{"compound": "ZnAs2", "space_group": "I4122", "method": "PET-MAD-S 1.6+D3(BJ) (machine-learned potential)", "bulk modulus K [GPa]": 52, "experimental value": "ZnAs2 (P21/c): bulk modulus 56 GPa"}
{"compound": "GaTi2Sc2Ge", "space_group": "P4mm", "system": "superlattice with a 1 + 1 repeat", "method": "LDA", "electronic DOS in a window of about ±0.4 eV centered on the Fermi energy [states/eV per atom]": 1.077, "highest spin magnetic moment among all atomic sites [μ_B]": 0.000}